* RuIrSi2 (P4/mmm), (110) surface, 19.0 Å film: DFT (PBEsol) workfunction 4.88 eV
* fluorite-type CoSi2 (Fm-3m, No. 225), (110) surface plane, 7.5 Å thick: DFT (PBEsol) workfunction 5.03 eV; vs observed: CoSi2 (Fm-3m): work function = 4.55 eV (polycrystal)
* Ti (Fm-3m, No. 225), (110) surface plane, 14.3 Å thick: DFT (PBE) workfunction 3.32 eV; vs observed: Ti (P63/mmc): work function = 4.33 eV (clean surface in vacuum)
* MgTiAgTl (F-43m, No. 216), (110) surface plane, 4.8 Å thick: DFT (r2SCAN) workfunction 3.99 eV